Computed values

- orthorhombic cesium orthomolybdate: r²SCAN root mean square displacement (RMSD) of O along the crystallographic a axis at 298 K 0.200 Å, rms vibrational amplitude of O in the b direction at 298 K 0.224 Å, rms thermal displacement of O atoms parallel to c at 298 K 0.213 Å